First-principles data

crystal & theory & remark & energy change of the surface reaction, each species adsorbed on its own [eV] \\
\hline
CN_ad → C_ad + N_ad on the (10-15) surface of Ru & r2SCAN+rVV10//rev-vdW-DF2 & not checked against measurements & -0.12 \\